a near-interface O_3≡Si• defect in the nitrided SiO2/Si-strained Si0.75Ge0.25(110) stack (6.1 Å into the amorphous SiO2 from interface 1, total charge +1, reaction: Si-H + H on an anion → bare Si + H2) was studied in r²SCAN (remark: one path at one site in one model; the same calculation in HSE06 missed its lab check), where its energy of the initial state relative to the neutral dangling bond alone, H2 in the gas and a hole at the valence edge of Si0.75Ge0.25 equals -0.32 eV, its energy of the transition state relative to the neutral dangling bond alone, H2 in the gas and a hole at the valence edge of Si0.75Ge0.25 equals 0.15 eV and its energy of the final state relative to the neutral dangling bond alone, H2 in the gas and a hole at the valence edge of Si0.75Ge0.25 equals -0.01 eV.

Within HSE06 on r²SCAN geometries, an O atom (bonded to 1 In and 2 Ga; 2.95 Å from the defect) at an O vacancy (charge +2; the missing O was bonded to 4 Ga; nearest metals Ga at 2.1 Å, Ga at 2.3 Å, Ga at 2.4 Å, Ga at 2.7 Å and Ga at 3.1 Å) in amorphous In-Ga oxide (In:Ga = 1:5) (remark: such values missed their lab check; a learned potential made the glass; includes a lasting rearrangement of the glass) is found to have a quadrupole coupling C_Q of ¹⁷O of 7.02 MHz.

Within rev-vdW-DF2, Ni(CO)4* on NiSi2(111) (Si-terminated) with 5.2 H per nm² pre-adsorbed (in-plane cell area 1.15 nm²) (remark: an adsorbed state may be short-lived) is found to have a net Bader charge on the adsorbate of -0.04 e, a work function change on adsorption of -0.08 eV and a highest harmonic wavenumber of the adsorbate of 2097 cm-1.

Within rev-vdW-DF2 on r²SCAN+rVV10 geometries, the reaction Na-O + NH3 → Na-NH2 + H-O of one molecule with one Na-O bond in Na2Si2O5 (amorphous) (at one typical 2.28 Å bond of the attacked NaO5 unit, leaving-group O attached to 1 Si and 3 Na, its other bonds at 86°, 99° and 134° to this one) (remark: not checked against measurements; a learned potential made the glass; other bonds change too; the search is unsure in glasses with a metal; includes a lasting rearrangement of the glass) is found to have an energy of the molecule beside the bond before it reacts (relative to the free gas and the empty glass) of 0.34 eV.

the metathesis reaction SnCl2 + SiH2Cl2 → SnHCl + SiHCl3 in the gas phase was studied in transition-state theory with Eckart tunneling on PW6B95-D3(BJ)//ωB97X-D3(BJ) (remark: not checked against measurements), where its log10 of the rate constant in cm³ molecule⁻¹ s⁻¹ (100 °C, high-pressure limit) equals -22.9, its log10 of the rate constant in cm³ molecule⁻¹ s⁻¹ (200 °C, high-pressure limit) equals -21.2, its log10 of the rate constant in cm³ molecule⁻¹ s⁻¹ (300 °C, high-pressure limit) equals -20.1 and its log10 of the rate constant in cm³ molecule⁻¹ s⁻¹ (400 °C, high-pressure limit) equals -19.3.

Within r²SCAN on HSE06 geometries, Ca on Al's site next to Hf on Al's site in wurtzite AlN (P63mc) (charge -1, spin 1/2, about C1 symmetry, nucleus: Al with 4 N at 1.84 to 1.93 Å, 3.07 Å from the atom with the most spin) (remark: the isotropic part lacks core polarization) is found to have an isotropic ²⁷Al hyperfine coupling a of -3.14 MHz and an axial ²⁷Al hyperfine coupling b (A∥ = a + 2b) of 6.39 MHz.

Within r²SCAN+rVV10, the band of the Si-O stretch of OH bonded to Si and Zr (one mode per cell) at the reacting site before the step Zr-O-H* + HfCl4 → Zr-O-HfCl3* + HCl (earlier: ZrCl4 binds at O-H and loses Cl as HCl, then H2O replaces the grafted group's Cl with OH, releasing HCl (three times)) on α-cristobalite SiO2(101) with a single-silanol density of 4.9 nm⁻² (in-plane cell area of 1.6 nm²) (remark: such values missed their lab check in r2SCAN+rVV10) is found to have a harmonic wavenumber of 859 cm-1 and a harmonic wavenumber with D in place of H of 861 cm-1.

Within rev-vdW-DF2, SiH2I on N(CH3)2-covered, Si-terminated Mo3Si(110) (N(CH3)2 coverage 3.7 nm⁻²) (in-plane cell area 1.35 nm²) (remark: this method missed its lab check on clean surfaces; the search may have missed a lower arrangement of the layer) is found to have a formation energy (against SiH4(g), HI(g) and H2(g)) of -1.81 eV.

Vanadium atoms randomly occupying aluminum lattice sites in cubic NiAl (No. 221) (defect site fraction 11.8/100 overall, 24% on Al sites, spin-polarized with FM initial guess) was studied in LDA on PBEsol geometries, where its mean size of an atom's magnetic moment equals 0.04 μB and its largest size of an atom's magnetic moment equals 0.96 μB.

an added oxygen atom in amorphous VN (begun with parallel moments, in one cell, at the most stable site, with nearby atoms V 1.92, V 1.95, V 2.00, V 2.08 Å away, without zero-point energy) was studied in RPBE on rescaled PBEsol geometries (remark: not checked against measurements; the glass itself settled at a site, which makes this unsure; a learned potential made the glass), where its solution energy at the most stable site (per atom, from triplet O2 gas) equals -2.39 eV.

An O atom (bonded to 2 In and 2 Ga; 3.11 Å from the defect) at an O vacancy (charge +2; the missing O was bonded to 1 In, 2 Ga and 1 Zn; nearest metals Zn at 2.4 Å, Ga at 2.5 Å, In at 2.8 Å, Ga at 2.9 Å and Ga at 3.5 Å) in In-Ga-Zn oxide (amorphous, 3:2:1 metal atomic ratio) was studied in r²SCAN (remark: such values missed their lab check; a learned potential made the glass), where its quadrupole coupling C_Q of ¹⁷O equals 3.13 MHz and its field-gradient asymmetry η equals 0.70.

Si on Hf's site next to interstitial H in HfSiO4 (I41/amd) (charge +2, spin 1/2, about C1 symmetry, nucleus: O with 1 Si at 1.67 Å and 1 Hf at 2.15 Å, with the most spin) was studied in HSE06, where its principal ¹⁷O hyperfine value (smallest in size) equals 67.1 MHz, its principal ¹⁷O hyperfine value (middle in size) equals 68.1 MHz, its principal ¹⁷O hyperfine value (largest in size) equals -281 MHz and its core-polarization part of the isotropic ¹⁷O hyperfine coupling equals 97.8 MHz.